Formula, Case, Method, Remark, Forward barrier [eV], Reverse barrier [eV], Reaction energy (final less initial state) [eV]
O vacancy near the interface of SiO2 on strain-relaxed Si0.25Ge0.75(001), "5.4 Å into the amorphous SiO2 from interface 1, total charge 0, reaction: Si-Si + H2 → Si-H + H-Si", HSE06 hybrid DFT, one path at one site in one model; not checked against measurements, 2.18, 3.28, -1.10